PBEsol run on monoclinic NaCrMoS₄ (space group No. 10) (remark: doubtful: it includes the strain energy of another functional's geometry) finished: E_f = -0.77 eV atom⁻¹
rev-vdW-DF2 run on trigonal Sn₄WS₂Se₈ (space group No. 156) finished: E_f = -0.31 eV atom⁻¹
PBE+U run on tetragonal iron oxyfluoride (space group No. 84) finished: E_f = -2.13 eV atom⁻¹
MACE-MPA-0 (machine-learned potential) run on trigonal Si₂SeCTe₅ (space group No. 156) (remark: doubtful: it includes the strain energy of another functional's geometry) finished: E_f = 0.51 eV atom⁻¹
PET-MAD-S 1.6 (machine-learned potential) run on Ti3Ta3Al2C4 (space group P-3m1) finished: E_f = -0.83 eV atom⁻¹
PBEsol run on kesterite Cu₂ZnSnO₄ finished: E_f = -0.96 eV atom⁻¹
PBEsol run on orthorhombic PdAuSn₈ (space group No. 21) (remark: doubtful: it includes the strain energy of another functional's geometry) finished: E_f = -0.19 eV atom⁻¹
PBE run on tetragonal BaAl₂HfO₆ (space group No. 123) finished: E_f = -2.82 eV atom⁻¹
BLYP run on orthorhombic WVO₄ (space group No. 65) (remark: doubtful: it includes the strain energy of another functional's geometry) finished: E_f = -2.44 eV atom⁻¹
r2SCAN run on monoclinic PNb₂VO₁₀ (space group No. 6) finished: E_f = -2.45 eV atom⁻¹
LDA run on rhombohedral Au₅Ag₂ (space group No. 166) (remark: doubtful: it includes the strain energy of another functional's geometry) finished: E_f = 0.03 eV atom⁻¹
RPBE run on rhombohedral CdMnSe₂ (space group No. 166) (remark: doubtful: it includes the strain energy of another functional's geometry) finished: E_f = -0.42 eV atom⁻¹
PBE run on hexagonal LaFe₃Si₂ (space group No. 191), spins ferromagnetic finished: E_f = -0.42 eV atom⁻¹
r2SCAN run on hexagonal InAlS₃ (space group No. 194) (remark: doubtful: it includes the strain energy of another functional's geometry) finished: E_f = -0.92 eV atom⁻¹
PBEsol run on HfTiB2 (space group Pmc21) finished: E_f = -0.82 eV atom⁻¹
rSCAN run on trigonal ordered In₀.₂₅Ga₀.₂₅Sc₀.₅N (space group No. 156), P3m1 order with 10% unlike pairs (remark: doubtful: it includes the strain energy of another functional's geometry) finished: E_f = -1.12 eV atom⁻¹
PBE run on YZnSi (space group P-62m) finished: E_f = -0.56 eV atom⁻¹
PBE+D3(BJ) run on HgSCl (space group P21/m) (remark: doubtful) finished: E_f = -0.32 eV atom⁻¹
MACE-MPA-0+D3(BJ) (machine-learned potential) run on ZrGeSi2O8 (space group C2) finished: E_f = -2.71 eV atom⁻¹
PET-OMat-S (machine-learned potential) run on Heusler VCo₂Sn finished: E_f = -0.08 eV atom⁻¹
PBEsol run on cubic PbRuO₃ (space group No. 221) finished: E_f = -0.97 eV atom⁻¹
RPBE run on cubic Cs₂TaVS₆ (space group No. 225) finished: E_f = -0.66 eV atom⁻¹
PBE+D2 run on monoclinic ordered InTe₀.₅S₀.₅ (space group No. 11) (remark: doubtful: it includes the strain energy of another functional's geometry) finished: E_f = -0.24 eV atom⁻¹
PBE run on Li2PtCd (space group F-43m) finished: E_f = -0.46 eV atom⁻¹